First-principles data

Q: What does GGA-PBE give for the (010) surface of MoAl2 (Cmmm) (18.2 Å film)?
A: The calculated bandgap is 0.00 eV.
When bulk MoAl2 (phase not stated) is measured, the band gap is 0 eV (metallic, no gap).

Q: What does r²SCAN give for AlB3P4 (P-43m)?
A: The calculated bandgap is 1.18 eV.